With r²SCAN, we obtain for an O atom (bonded to 2 Ga and 1 Zn; to 1 In, 2 Ga and 1 Zn without the defect; 3.38 Å from the defect) at interstitial H (charge -1; as H on metal; nearest metals In at 2.0 Å, In at 2.0 Å, Zn at 2.4 Å, Zn at 2.9 Å and In at 3.1 Å) in amorphous InGaZnO4 of low density (5.53 g/cm³) (remark: not checked against measurements; a learned potential made the glass; usually not the lowest form at this charge; without the cell's charged background, about 0.2 eV higher per unit of positive charge; with the core hole its sign may differ) an O 1s BE shift (initial state only) vs. mean O BE of the defect-free film of -0.19 eV and a defect-induced initial-state shift in the O 1s binding energy of the same atom of -0.13 eV.